Formula  Case  Functional  Remark  Surface stress along the cell's 7.32 Å edge (positive if tensile) [N/m]  Surface stress perpendicular to the cell's 7.32 Å edge (positive if tensile) [N/m]  Magnitude of the shear surface stress along the cell's 7.32 Å edge [N/m]
freestanding ZrO₂ membrane with (011) faces and 12 cation layers, derived from the antipolar orthorhombic Pbca polymorph  indexed with a = 10.1 Å, b = 5.3 Å, c = 5.1 Å, no adsorbates  r²SCAN+rVV10  not checked against measurements  5.38  -0.54  1.57